{"compound": "Ni6Ge2Si", "space_group": "P-62m, No. 189", "method": "GGA-PBEsol", "energy of formation [eV per atom]": -0.45}
{"compound": "GaCoFeHf", "space_group": "F-43m, No. 216", "method": "GGA-PBEsol", "energy of formation [eV per atom]": -0.47}
{"compound": "In2GaBP4", "space_group": "Amm2, No. 38", "method": "PET-OMAD-S (machine-learned potential)", "energy of formation [eV per atom]": -0.08}
{"compound": "InSnAg4", "space_group": "P4/mmm, No. 123", "method": "PET-OMat-S (machine-learned potential)", "energy of formation [eV per atom]": -0.02}
{"compound": "Mg4PbTe2Se3", "space_group": "Cm, No. 8", "method": "PET-MAD-S 1.6 (machine-learned potential)", "energy of formation [eV per atom]": -1.10}
{"compound": "Ge3Si7", "space_group": "R3m", "method": "HSE", "energy of formation [eV per atom]": 0.01}
{"compound": "Y3PS2", "space_group": "Immm, No. 71", "method": "MS1", "energy of formation [eV per atom]": -2.05}
{"compound": "Zr3SiS", "space_group": "Cmcm, No. 63", "method": "MACE-MPA-0 (machine-learned potential)", "energy of formation [eV per atom]": -1.09}
{"compound": "ordered W0.25Mo0.75N", "space_group": "Cmm2, No. 35", "method": "HSE", "energy of formation [eV per atom]": -0.21}
{"compound": "La3Au", "space_group": "P4/mmm", "method": "rMS-RPBEl", "remark": "doubtful: it includes the strain energy of another functional's geometry", "energy of formation [eV per atom]": -0.39}
{"compound": "La4C4S3O", "space_group": "Cm, No. 8", "method": "DFT-LDA", "remark": "doubtful: it includes the strain energy of another functional's geometry", "energy of formation [eV per atom]": -1.26}
{"compound": "PbAuNi2", "space_group": "P4/mmm, No. 123", "method": "GGA-PBEsol", "energy of formation [eV per atom]": 0.13}